Formula; System; Method; Remark; Core-level O 1s binding-energy shift (relative to its element's mean in the defect-free film) [eV]
amorphous form of InGaZnO4; "O atom (of a hydroxyl; neighbours Zn at 2.02 Å (which has 5 O), Zn at 2.14 Å (4 O), In at 2.40 Å (6 O); H at 0.989 Å; 0.99 Å from the defect) at interstitial H (charge -1; as a hydroxyl; nearest metals Zn at 2.4 Å, Zn at 2.4 Å, Zn at 2.5 Å, In at 2.7 Å and Ga at 2.8 Å)"; HSE06 ΔSCF on r2SCAN geometries; "a learned potential made the glass; metals trap two of the electrons, and in HSE06 such forms are almost never as stable as charge +1; includes a lasting rearrangement of the glass; without the cell's charged background, about 0.2 eV higher per unit of positive charge"; 0.77